Computed values

Formula, Case, Theory, Static dielectric constant ε0, measured
β-Ga2O3, "+3% (010) biaxial strain, out-of-plane dimension fixed", DFT (r2SCAN), 12.0, unstrained Ga2O3 (C2/m): static permittivity 10 (approximate)